Simulation summary

compound, case, method, remark, adsorption-induced vacuum level shift ΔE_vac (relative to the surface without adsorbate) [eV]
bare monoclinic-phase HfO₂ (1̄11) substrate, "intact adsorbed MgCp2, coverage 0.76 per nm²", r2SCAN on r2SCAN+rVV10 geometries, "partly dissociated, with a bond stretched by over 18%", -0.22
hydroxylated (0001) surface of α-Al₂O₃ with a bridging OH density of 15.3 nm⁻², "adsorbed product of the step O-H* + AlMe3 → O-AlMe2* + CH4, coverage 0.73 per nm²", r2SCAN on r2SCAN+rVV10 geometries, the product may have lower forms, 0.69
clean Ge(100)-p(2×2) with buckled dimers, "intact adsorbed H2O, coverage 0.78 per nm²", r2SCAN on r2SCAN+rVV10 geometries, -, -0.46
a-InGaZnO₄ (6.9 OH/nm²), "adsorbed product of the step O-H* + O-Ti(OiPr)3* → (O)2Ti(OiPr)2* + iPrOH (earlier: Ti(OiPr)4 binds at O-H and loses OiPr as iPrOH), coverage 0.86 per nm²", r2SCAN on r2SCAN+rVV10 geometries, "one small patch, and a learned potential made the glass; the surface is metastable, as it has a lower form; the product may have lower forms", -0.22